First-principles data

At the optB88-vdW on rev-vdW-DF2 geometries level, an ordered monolayer of the phosphonic acid C12H24F3O3P (R-PO(OH)2 → RPO3H* + ½ H2, R = 12,12,12-trifluorododecyl) on (0001) face of bare cobalt (remark: not checked against measurements; a small difference, which magnifies errors) shows a ΔE per added molecule (3.17 → 3.81 molecules/nm², ΔE < 0 favorable) of -3.3 eV and a ΔE per added molecule (3.81 → 4.76 molecules/nm², ΔE < 0 favorable) of -3.3 eV.
According to r2SCAN+rVV10 on rev-vdW-DF2 geometries, an ordered monolayer of the thiol C4H10S (R-SH → RS* + ½ H2, R = butyl) on bare (0001) surface of θ-TaN ending in an Ta layer (remark: not checked against measurements; the uncoated surface has a lower, rebuilt form; a small difference, which magnifies errors) has a ΔE per added molecule (3.84 → 4.48 molecules/nm², ΔE < 0 favorable) of -3.6 eV and a ΔE per added molecule (4.48 → 5.38 molecules/nm², ΔE < 0 favorable) of -1.3 eV.